First-principles data

* amorphous Ga-Zn oxide (Ga:Zn = 1:1), Zn atom (with a share of the trapped electrons; neighbours O at 1.97, 2.03 and 2.09 Å; nearest metal Ga at 2.43 Å; 1.87 Å from the defect) at an O vacancy with one H 2.8 Å away (charge -1; as H on metal; the missing O was bonded to 2 Ga and 1 Zn; the metals nearest to the vacant site are Ga at 1.5 Å, Zn at 1.9 Å, Ga at 2.1 Å, Zn at 3.3 Å and Ga at 3.4 Å): r2SCAN (remark: such values missed their lab check; a learned potential made the glass; metals trap two of the electrons) quadrupole coupling C_Q of ⁶⁷Zn -21.4 MHz, field-gradient asymmetry η 0.83
* H2O adsorbed on Cl-precovered Ru(0001) with 5.9 Cl atoms per nm², 1.02 nm² cell: rev-vdW-DF2 net Bader charge on the adsorbate 0.07 e, work function change on adsorption -0.26 eV, highest harmonic wavenumber of the adsorbate 3564 cm-1